First-principles data

Q: What does r2SCAN+rVV10 give for amorphous Sn77Zn13W10 oxide (remark: a learned potential made the glass; this method failed its lab check; its conductivities tend to be low)?
A: The AF thermal conductivity at 300 K is 0.726 W/m-K and the thermal diffusivity κ/(ρc) at 300 K is 0.303 mm²/s.

Task: estimate the r2SCAN+rVV10 result for non-crystalline La0.57Hf0.43O1.71 (remark: a learned potential made the glass).
Answer: specific heat capacity in the harmonic approximation at 100 K 0.144 J/(g K), specific heat capacity in the harmonic approximation at 150 K 0.205 J/(g K), specific heat capacity in the harmonic approximation at 200 K 0.249 J/(g K), specific heat capacity in the harmonic approximation at 250 K 0.279 J/(g K), specific heat capacity in the harmonic approximation at 300 K 0.300 J/(g K) and specific heat capacity in the harmonic approximation at 400 K 0.326 J/(g K)

Task: estimate the r2SCAN+rVV10 result for non-crystalline Ta0.52Ba0.19Ti0.17Nb0.12O2.13 (remark: a learned potential made the glass).
Answer: Cahill-Pohl minimum thermal conductivity at 300 K 0.74 W/m-K, Cahill–Pohl κ_min in the high-temperature limit 0.79 W/m-K, P-wave velocity VP 4.05 km/s and transverse elastic wave velocity 2.19 km/s

Task: estimate the r2SCAN+rVV10 result for non-crystalline silicon calcium oxynitride (Si0.79Ca0.21O1.347N0.296) (remark: a learned potential made the glass).
Answer: Cahill-Pohl minimum thermal conductivity at 300 K 1.1 W/m-K, Cahill–Pohl κ_min in the high-temperature limit 1.3 W/m-K, P-wave velocity VP 5.99 km/s and transverse elastic wave velocity 3.48 km/s